Simulation summary

Within VASP (PBE), TiN-gated HfO2/SiO2 (t_HfO2 = 2.4 nm, t_SiO2 = 0.5 nm, Al ×1 and Zr ×2 in cap plane, V_O ×3 in O plane, vacancy ×4 in contact plane, O ×3 in 2nd plane) is found to have a threshold voltage (Vt) of -0.343 V, a log10 gate leakage of -2.43 A/cm², a channel sheet charge density of 18.3 10¹²/cm² and a Φ_m,eff of 3.86 eV.
the TiC/HfO2/SiO2 heterostructure (t_HfO2 = 2.8 nm, t_SiO2 = 0.6 nm) whose cap, oxygen and contact planes respectively contain 2 Ta, 3 vacant site(s) and 4 vacant site(s) was studied in VASP (PBE), where its threshold voltage (Vt) equals 0.583 V, its log10 gate leakage equals -9.73 A/cm², its channel sheet charge density equals 1.44 10¹²/cm² and its Φ_m,eff equals 4.80 eV.